DFT results

1. SnGe<sub>7</sub> (space group Pmm2): PET-OMat-S (machine-learned potential) average volume per atom 25 Å^3/atom
2. NiIr<sub>3</sub>Si<sub>2</sub> (space group P-4m2): GGA-PBEsol compression modulus 251 GPa
3. GaAl<sub>3</sub>N<sub>4</sub> (space group P-4m2): GGA-PBEsol average volume per atom 11 Å^3/atom
4. AlGa<sub>4</sub>Sb<sub>5</sub> (space group I-4): r2SCAN meta-GGA directionally averaged hole effective mass (harmonic mean) 0.093 mₑ
5. AlPt<sub>2</sub>Zr<sub>2</sub>Sb (space group I-42d): r2SCAN+rVV10 heat of formation -1.2 eV atom⁻¹
6. Cd<sub>5</sub>HgS<sub>4</sub>Te<sub>2</sub> (space group R3): Stillinger-Weber (force field) shear modulus (VRH average) 28.26 GPa, modulus of elasticity (Hill average) 72.28 GPa, elastic constant C<sub>11</sub> 92.12 GPa, elastic constant C<sub>12</sub> 36.87 GPa, elastic constant C<sub>13</sub> 32.71 GPa, elastic constant C<sub>33</sub> 100.9 GPa
7. PdAlO2 (space group R-3m): GGA-PBEsol (remark: without LO-TO splitting) top zone-centre optical mode 755 1/cm
8. Ca<sub>2</sub>SrNAs (space group P4/mmm): r2SCAN meta-GGA heat of formation -1.2 eV atom⁻¹